Calculated properties

H-terminated Si(110) (apart from the reaction site), gain peak (mostly the umbrella of CH3 bonded to Si) in the infrared difference spectrum (after less before, reacting groups only, field normal to the surface, 20 cm-1 line width) of the step SiH3CH3(g) → SiH2CH3* + H* (at two bonded surface atoms (bare Si and bare Si)), in-plane cell area of 1.3 nm² / r2SCAN+rVV10 (remark: the product may have lower forms) / harmonic vibrational frequency 1262 cm^-1
(101) surface of α-cristobalite SiO2 with 4.9 Q³ silanols/nm², band of the bend of OH bonded to Si (mixed with the Si-O stretch of OH bonded to Si; the lower in wavenumber of 2 such; one mode per cell) at the reacting site after the step Hf-O-H* + SiCl4 → Hf-O-SiCl3* + HCl (earlier: HfCl4 binds at O-H and loses Cl as HCl, then H2O replaces the grafted group's Cl with OH, releasing HCl (three times)), in-plane cell area of 1.6 nm² / r2SCAN+rVV10 (remark: such values missed their lab check in r2SCAN+rVV10; the product may have lower forms) / harmonic vibrational frequency 888 cm^-1